{"formula": "Mo(111) with adsorbed CH3Br", "xc": "detailed balance with unit sticking on rev-vdW-DF2", "remark": "this method missed its lab check on binding energies", "base-10 logarithm of the desorption rate constant in s⁻¹ at 200 °C": 7.3, "base-10 logarithm of the desorption rate constant in s⁻¹ at 300 °C": 8.6, "base-10 logarithm of the desorption rate constant in s⁻¹ at 400 °C": 9.4}
{"formula": "amorphous SiO2 surface with an OH density of 4.1 nm⁻²", "case": "reaction O-H* + Ta(NMe2)5 → O-Ta(NMe2)4* + HNMe2 (Ta(NMe2)5 = pentakis(dimethylamido)tantalum) at a full inhibitor layer of (dimethylamino)trimethylsilane (bound by SiMe3(NMe2) + H* → SiC3H9* + C2H7N; 2.8 per nm²), 1.45 nm² cell, gas at 10 Pa", "xc": "transition-state theory on optB88-vdW//r²SCAN+rVV10", "remark": "not checked against measurements; a higher saddle may lie on the way; one patch of a glass that a learned potential made; the slab has a lower form; with estimated vibrations", "log10 of the net turnover frequency in s⁻¹ at 150 °C, neglecting competing reactions": -33.4, "log10 of the net turnover frequency in s⁻¹ at 250 °C, neglecting competing reactions": -27.9, "log10 of the net turnover frequency in s⁻¹ at 350 °C, neglecting competing reactions": -24.1}
{"formula": "OH⁻-induced splitting of SiH3-SnH3 (SiGeSn model cluster) at its Si–Sn bond under aqueous conditions", "case": "3 further explicit waters, etchant at 1 mol/L, associative path", "xc": "LC-ωPBE-D3(BJ)/SMD//B3LYP-D4", "remark": "this method missed its lab check; the change with temperature is unreliable", "log10 k (Eyring, per bond, k in s⁻¹, 80 °C, 1 M etchant)": 2.7}
{"formula": "SiI2(ads) on hex. MoSi2(10-11) (Si-term.)", "xc": "r²SCAN+rVV10//rev-vdW-DF2", "remark": "the same calculation in rev-vdW-DF2 missed its lab check on binding energies; the surface itself rearranges", "harmonic ΔG_ads at 200 °C, 10 Pa [eV]": -1.64, "harmonic ΔG_ads at 300 °C, 10 Pa [eV]": -1.36, "harmonic ΔG_ads at 400 °C, 10 Pa [eV]": -1.09}
{"formula": "zinc-blende boron monophosphide", "sg": "F-43m, no. 216", "case": "O on the P site, charge +1, no free-carrier scattering, 1e20 defects/cm³", "xc": "HSE06 (partly with r²SCAN force constants) + T-matrix and Boltzmann transport", "remark": "the same calculation in r2SCAN missed its lab check on dopants that give free carriers", "κL (300 K, boundary MFP 20 nm) [W/m-K]": 27.7, "κL (300 K, boundary MFP 100 nm) [W/m-K]": 63.6, "κL (300 K, boundary MFP 1000 nm) [W/m-K]": 123}
{"formula": "[Ni(C6H4NO2)(H2O)4]⁺ in aqueous solution", "case": "octahedral, triplet, ligand bound by 1 carboxyl O and 1 ring N; ligand, in any protonation state: picolinate", "xc": "B3LYP-D4/C-PCM with no outer waters", "d(Ni–O_carboxyl) [Å]": 2.037, "bond distance from Ni to the endocyclic N atom of the ligand [Å]": 2.047, "shortest Ni–OH2 bond length [Å]": 2.101, "maximum Ni–O distance to coordinated water [Å]": 2.122}
{"formula": "CH3C(CH)N(a) → CH3C(C)N(a) + H(a) on the Co(0001) facet", "xc": "harmonic transition-state theory on optB88-vdW//rev-vdW-DF2", "remark": "the same calculation in rev-vdW-DF2 missed its lab check on barriers", "log₁₀ of the forward rate constant kf (s⁻¹) at 200 °C": 6.8, "log₁₀ of the forward rate constant kf (s⁻¹) at 300 °C": 8.0, "log₁₀ of the forward rate constant kf (s⁻¹) at 400 °C": 8.8, "lg(k_rev/s⁻¹) at 300 °C, site-normalised, unit coverages": 8.2}
{"formula": "aqueous cleavage of the Si-Si bond of Si(OSiH3)(SiH3)(OH)-SiH3 (a cluster model of silicon with oxygen) by HF2⁻", "case": "3 further explicit waters, etchant at 1 mol/L, associative path", "xc": "PBE0-D3(BJ)/SMD//B3LYP-D4", "remark": "this method missed its lab check", "Δ‡G at 25 °C (greatest increase from the reactants or any preceding local minimum) [kJ/mol]": 55.8, "log10 k (Eyring, per bond, k in s⁻¹, 25 °C, 1 M etchant)": 3.0}
{"formula": "N–V pair (neutral atoms, isolated)", "case": "lowest electronic state found, relative to the separate atoms", "xc": "scalar-relativistic MP2", "remark": "not checked against measurements", "pair interaction energy at an interatomic distance of 1.4 Å [eV]": -5.068}
{"formula": "Ba-substituted polar orthorhombic HfO2 with Ba on 9.38% of cation sites and 4.69% of the O sites vacant to compensate it", "case": "stress-free, one quasi-random Hf29Ba3O61 cell", "xc": "r2SCAN", "remark": "not checked against measurements; a more distorted form of the stress-free polar phase is lower", "direction-averaged optical permittivity": 4.63}
{"formula": "electron-induced loss of a singly charged fluorine cation from gas-phase TiF2Cl2 leaving neutral TiFCl2 and 2 free electrons", "xc": "CCSD(T)//ωB97X-D3(BJ)", "remark": "not checked against measurements; some of this molecule's thresholds have a large triples correction", "0 K thermochemical limit for the reaction [eV]": 22.93}
{"formula": "indium gallium zinc oxide (InGaZnO4)", "sg": "P2/m, no. 10", "case": "Ir on the Ga site, with its cations ordered, net spin 1 μB at charge +3 and 0 μB at charge +2", "xc": "HSE06", "remark": "such barriers missed their lab check, and real ones can be far lower", "classical thermal barrier for electron capture from the 1D configuration-coordinate model, starting charge state +3 [eV]": 1.20, "Marcus barrier for electron capture in charge state +3 [eV]": 1.48, "classical hole-capture energy barrier from the crossing of the configuration-coordinate curves, initial charge +2 [eV]": 0.16, "Marcus barrier for hole capture in charge state +2 [eV]": 0.16}
{"formula": "Ru(chd)(CO)3 adsorbed on Ru(10-15)", "case": "chd: 1,3-cyclohexadiene", "xc": "optB88-vdW//rev-vdW-DF2", "remark": "the same calculation in rev-vdW-DF2 missed its lab check; some starts fell apart, so it may be short-lived", "adsorption energy ΔE_ads (exothermic negative) [eV]": -3.80, "reaction energy to form it from solid ruthenium and gaseous CH4, H2O and H2 [eV]": 7.89}
{"formula": "gallium(III) arsenide (GaAs)", "sg": "F-43m, no. 216", "case": "ordered alloy with P substituting for 1 of 4 As atoms, neutral Ga4As3P cell of symmetry P-43m, in tension along [111], other stresses relaxed", "xc": "r2SCAN", "relative change in volume ΔV/V0 under 1% tensile strain [%]": 0.7, "relative change in volume ΔV/V0 under 2.5% tensile strain [%]": 1.7, "relative change in volume ΔV/V0 under 5% tensile strain [%]": 3.4, "relative change in volume ΔV/V0 under 7.5% tensile strain [%]": 5.4, "relative change in volume ΔV/V0 under 10% tensile strain [%]": 7.4, "relative change in volume ΔV/V0 under 12.5% tensile strain [%]": 9.6}
{"formula": "Si(OH)(NH2)2(NHSiH3) + H2O → SiH3(NH2) + Si(OH)2(NH2)2 (in water)", "case": "undissociated molecules at 1 mol/L in pure water, no explicit solvent", "xc": "DLPNO-CCSD(T)/CBS//B3LYP-D4 plus ωB97M-V/SMD solvation", "remark": "checked against only a few measurements", "free-energy change ΔG from reactants to products at 25 °C [kJ/mol]": -38.1}
{"formula": "zinc-blende GeSi", "case": "interstitial Mg atom, ordered model, charge +2, no free-carrier scattering, 1e20 defects/cm³", "xc": "HSE06 (partly with r²SCAN force constants) + T-matrix and Boltzmann transport", "remark": "the same calculation in r2SCAN missed its lab check on dopants that give free carriers; the real, disordered material conducts heat much less well", "mean phonon relaxation rate due to defect scattering at 0.5 THz [ns⁻¹]": 0.0025, "mean phonon relaxation rate due to defect scattering at 1 THz [ns⁻¹]": 0.049, "mean phonon relaxation rate due to defect scattering at 1.5 THz [ns⁻¹]": 0.34, "mean phonon relaxation rate due to defect scattering at 2 THz [ns⁻¹]": 1.7, "mean phonon relaxation rate due to defect scattering at 3 THz [ns⁻¹]": 28, "mean phonon relaxation rate due to defect scattering at 4 THz [ns⁻¹]": 56}
{"formula": "amorphous form of Ga2O3", "case": "Ga atom (neighbours O at 1.86, 1.86, 1.97 and 2.01 Å; nearest metal Ga at 2.66 Å; 1.8 Å from the defect) at an O vacancy holding one H (charge 0; as H on metal; the missing O was bonded to 3 Ga; nearest metals Ga at 1.2 Å, Ga at 1.8 Å, Ga at 2.5 Å, Ga at 3.1 Å and Ga at 3.2 Å)", "xc": "LAK on r²SCAN geometries", "remark": "not checked against measurements; a learned potential made the glass; the isotropic part lacks core polarization; this form is never the stable one in HSE06", "⁶⁹Ga isotropic hyperfine coupling constant [MHz]": 352, "⁶⁹Ga principal hyperfine coupling (smallest in magnitude) [MHz]": 318, "principal ⁶⁹Ga HFCC (middle in magnitude) [MHz]": 324, "largest-magnitude principal component of the gallium-69 hyperfine interaction [MHz]": 414}
{"formula": "tungsten monocarbide (WC)", "sg": "P-6m2, no. 187", "case": "free-standing [2-1-10] NW (diameter 1.54 nm), 52 atoms per repeat, as W26C26, 300 K, current along the wire", "xc": "RPBE on rescaled r²SCAN geometries", "remark": "not checked against measurements; functionals differ widely on its moments; its moments gain little, and may vanish with more k-points; the k-mesh may miscount a channel", "ballistic conductance at E − EF = -0.2 eV [G₀]": 11.7, "ballistic conductance at E − EF = -0.1 eV [G₀]": 11.7, "ballistic conductance at E − EF = +0.1 eV [G₀]": 12.2, "ballistic conductance at E − EF = +0.2 eV [G₀]": 13.8}
{"formula": "gaseous SnH(PMe3)", "case": "name: hydrido(trimethylphosphine)tin", "xc": "ωB97M-V//ωB97X-D3(BJ)", "remark": "not checked against measurements", "adiabatic ionisation energy [eV]": 5.85}
{"formula": "dissociation of adsorbed CHNH into adsorbed CNH and H on Si/Ti-terminated C54 TiSi2(131) (a < b < c setting)", "xc": "rev-vdW-DF2", "C–H distance in the transition state, breaking bond [Å]": 1.66, "imaginary frequency of the transition state (magnitude, rigid slab) [cm⁻¹]": 932, "q_Bader(ads) at the TS [e]": -1.43, "zero-point energy correction to the forward activation energy [eV]": -0.20}
{"formula": "gaseous SiCl(NMe2)3", "case": "name: chlorotris(dimethylamino)silane", "xc": "ωB97X-D3(BJ)", "silicon–chlorine distance [Å]": 2.087, "center-to-ligand Si-N separation [Å]": 1.700, "minimum Cl-Si-N angle [°]": 106, "∠(Cl–Si–N)_max [°]": 109, "smallest angle subtended at silicon by two bonded nitrogen atoms [°]": 109, "maximum bond angle θ(N-Si-N) [°]": 113}
{"formula": "amorphous Ta2O5 surface with an OH density of 4.7 nm⁻²", "case": "reaction O-H* + Ru(EtCp)2 → O-Ru(EtCp)* + EtCpH (Ru(EtCp)2 = bis(ethylcyclopentadienyl)ruthenium) at a full inhibitor layer of bis(dimethylamino)dimethylsilane (bound by SiMe2(NMe2)2 + H* → SiC4H12N* + C2H7N; 3.1 per nm²), 1.27 nm² cell, gas at 10 Pa", "xc": "transition-state theory on HSE06-D3(BJ)//r²SCAN+rVV10", "remark": "not checked against measurements; from a constrained structure, not a true saddle; one patch of a glass that a learned potential made; the final products' energy is unknown; the slab has a lower form; with estimated vibrations", "log10 of the net turnover frequency in s⁻¹ at 150 °C, neglecting competing reactions": -74.7, "log10 of the net turnover frequency in s⁻¹ at 250 °C, neglecting competing reactions": -60.9, "log10 of the net turnover frequency in s⁻¹ at 350 °C, neglecting competing reactions": -51.5}
{"formula": "Si(111) with every top Si atom bearing a single H", "case": "etch step (*Si)SiCl3 + HF(g) → *SiH + SiCl3F(g) (HF breaking the last Si-Si back bond), 1.15 nm² cell", "xc": "HSE06-D3(BJ)//r²SCAN+rVV10", "remark": "r2SCAN+rVV10 missed its lab check on barriers", "Ea from the adsorbed state [eV]": 2.03, "relative energy of the transition state, with the separated reactants as zero [eV]": 1.84, "reverse barrier from the adsorbed products [eV]": 2.70}
{"formula": "amorphous InGaZnO_x (In/Ga/Zn molar ratio 2/2/1)", "case": "Zn atom (bonded to 5 O; 3.62 Å from the defect) at interstitial H (charge +1; as a hydroxyl; nearest metals Ga at 2.5 Å, Zn at 2.6 Å, In at 2.8 Å, In at 2.8 Å and In at 3.0 Å)", "xc": "r2SCAN", "remark": "not checked against measurements; a learned potential made the glass; without the cell's charged background, about 0.2 eV higher per unit of positive charge; with the core hole its sign may differ", "initial-state ΔBE(Zn 1s) vs. the Zn mean in the defect-free film [eV]": 0.14, "initial-state contribution to the Zn 1s binding energy shift, referenced to the same atom with no defect present [eV]": 0.00}
{"formula": "Ne–Rh pair (neutral atoms, isolated)", "case": "lowest electronic state found, positive if the Rh end is positive", "xc": "scalar-relativistic r²SCAN", "dipole moment function μ(R) at R = 1.8 Å [D]": -0.97, "dipole moment function μ(R) at R = 2 Å [D]": -2.14, "dipole moment function μ(R) at R = 2.2 Å [D]": -1.62, "dipole moment function μ(R) at R = 2.4 Å [D]": -1.20, "dipole moment function μ(R) at R = 2.6 Å [D]": -0.86, "dipole moment function μ(R) at R = 2.8 Å [D]": -0.60}
{"formula": "organosilicate glass (SiCOH) with 25% of the bridging O atoms replaced by CH2 (Si32C16O48H32 supercell)", "case": "reaction Si-O + HCl → Si-Cl + H-O of one molecule with one Si-O bond, at one 1.62 Å bond picked as typical, with the attacked Si bonded to 3 O and 1 C, and the leaving O to 2 Si at an angle of 142° to the bond", "xc": "transition-state theory on r²SCAN+rVV10", "remark": "not checked against measurements; the glass is a bond-switching model; the highest of 2 saddles; rough, as the saddle's unstable mode wasn't resolved; the attacked bond doesn't fully break; a higher saddle may lie on the way; no tunnelling or back reaction", "log10 of the frequency factor in s⁻¹ at 900 °C, zero-point term included": 11.4}
{"formula": "P63mc ZnO containing 2.6×10²¹ cm⁻³ of Sr_Zn substitutional defects (6.25% of Zn sites)", "case": "periodic array of neutral dopants, at the undoped r2SCAN lattice, no spin-orbit coupling", "xc": "HSE06 on r²SCAN geometries", "remark": "not checked against measurements", "number of free carriers per dopant atom in the host bands": 0.00, "calculated host Eg without dopants [eV]": 2.514, "calculated gap between occupied and unoccupied bands of the doped supercell at the sampled k-points [eV]": 2.615}
{"formula": "H-covered Ge(110) with one adatom bound to each topmost Ge", "case": "etch step (*Ge)(*GeH)2GeH + HBr(g) → (*Ge)(*GeH)GeHBr + *GeH2 (HBr breaking the Ge-Ge chain bond), 1.36 nm² cell", "xc": "transition-state theory on HSE06-D3(BJ)//r²SCAN+rVV10", "remark": "r2SCAN+rVV10 missed its lab check on barriers", "log10 reaction rate (s⁻¹ per free site, from gas, 1 Torr, 25 °C)": -23.3, "log10 reaction rate (s⁻¹ per free site, from gas, 1 Torr, 250 °C)": -11.9, "log10 reaction rate (s⁻¹ per free site, from gas, 1 Torr, 600 °C)": -5.7, "log₁₀ of the surface reaction rate constant k (s⁻¹) from the adsorbed state at 25 °C": -17.2, "log₁₀ of the surface reaction rate constant k (s⁻¹) from the adsorbed state at 250 °C": -4.5}
{"formula": "sinoite (disilicon dinitride oxide)", "case": "Al on the Si site", "xc": "HSE06", "remark": "a lower state may be missing; the host's gap may be too narrow; not checked against measurements", "(0/-1) charge transition level above the VBM [eV]": 0.75, "(0/-1) charge transition level below the CBM [eV]": 5.85}
{"formula": "amorphous InGaZnO_x (In/Ga/Zn molar ratio 4/2/3)", "case": "12 O atoms (those within 4 Å of the defect) at interstitial H (charge -1; as H on metal; nearest metals In at 1.9 Å, In at 2.1 Å, In at 3.0 Å, Zn at 3.3 Å and Ga at 3.6 Å)", "xc": "r2SCAN", "remark": "not checked against measurements; a learned potential made the glass; usually not the lowest form at this charge; without the cell's charged background, about 0.2 eV higher per unit of positive charge", "average initial-state O 1s BE shift vs. the same atoms in the defect-free cell [eV]": -0.11}
{"formula": "cobalt disilicide (CoSi2)", "sg": "Fm-3m, no. 225", "case": "freestanding 0.61-nm-thick (111)-oriented thin film, 6 atomic layers, both faces Si-terminated and cut 0.77 Å above the next Co layer, 300 K, current along [1-21]", "xc": "r2SCAN", "remark": "not checked against measurements", "ballistic conductance per width G/W at -0.2 eV relative to the Fermi level [G₀/nm]": 9.82, "ballistic conductance per width G/W at -0.1 eV relative to the Fermi level [G₀/nm]": 9.06, "ballistic conductance per width G/W at +0.1 eV relative to the Fermi level [G₀/nm]": 7.27, "ballistic conductance per width G/W at +0.2 eV relative to the Fermi level [G₀/nm]": 6.30}
{"formula": "substitutional N on the B site (N_B) in freestanding monolayer h-BN", "xc": "HSE06", "remark": "such sites, shapes and spins missed their lab check", "net spin magnetic moment (q = +1) [μ_B]": 1, "net spin magnetic moment (q = 0) [μ_B]": 0.0, "net spin magnetic moment (q = -1) [μ_B]": 1}